Calculated properties

According to r2SCAN+rVV10, HfRuI6 (space group P-31m) has an electron effective mass mn* (density of states) of 2.8 mₑ, an effective density of states at the conduction band edge at room temperature of 1.2e+20 cm⁻³, an energy separation between the two lowest conduction bands of 0.10 eV, a mh* of 7.3 mₑ, an effective hole mass for density of states calculations of 20 mₑ and a 300 K effective density of valence-band states NV of 2.3e+21 cm⁻³. At the r2SCAN+rVV10 level, (NH4)4(CO3)(HCO3)2·H2O (space group Fmm2) shows an electron effective mass mn* (density of states) of 0.64 mₑ, an effective density of states at the conduction band edge at room temperature of 1.3e+19 cm⁻³, an energy separation between the two lowest conduction bands of 1.08 eV, a mh* of 11 mₑ, an effective hole mass for density of states calculations of 14 mₑ and a 300 K effective density of valence-band states NV of 1.3e+21 cm⁻³. According to DFT-r2SCAN, NaPr3Ge4O13 (space group P-1) has an electron effective mass mn* (density of states) of 0.45 mₑ, an effective density of states at the conduction band edge at room temperature of 7.5e+18 cm⁻³, an energy separation between the two lowest conduction bands of 1.02 eV, a mh* of 24 mₑ, an effective hole mass for density of states calculations of 13 mₑ and a 300 K effective density of valence-band states NV of 1.2e+21 cm⁻³. At the r2SCAN+U level, Rb2UCl5F (space group Cm) shows an electron effective mass mn* (density of states) of 11 mₑ, an effective density of states at the conduction band edge at room temperature of 8.6e+20 cm⁻³, a gap to the next-higher conduction band in the same spin channel of 0.00 eV, a separation between Ec↑ and Ec↓ of 0.78 eV, a mh* of 29 mₑ and an effective hole mass for density of states calculations of 8.5 mₑ.